DFT results

| Compound | System | Theory | Result |
|---|---|---|---|
| OH-terminated SiO2(101) (α-cristobalite, single silanols, 4.9 OH nm⁻²) | etch step (*O)3SiF + HF(g) + H2O(g) → (*O)2SiF2 + *OH + H2O(g) (HF breaking the Si-O back bond, with H2O as the proton's relay; biaxially strained by +2%), A_cell = 1.70 nm² | HSE06-D3(BJ)//r2SCAN+rVV10 | E_LUMO of the reacted slab (E_vac = 0, any gas product removed) -1.37 eV |
| hydroxylated α-Al2O3 (0001) with a bridging OH density of 15.3 nm⁻² | reaction O-H* + (O)2SiH2* → (O)3SiH* + H2 (later ligand exchange; following O-H* + SiH2Cl2 → O-SiH2Cl* + HCl and then O-H* + O-SiH2Cl* → (O)2SiH2* + HCl; the grafted Si is bonded to two O of the surface), A_cell = 1.37 nm² | HSE06-D3(BJ)//r2SCAN+rVV10 | post-reaction slab LUMO (vs. vacuum, any volatile product removed) -0.70 eV |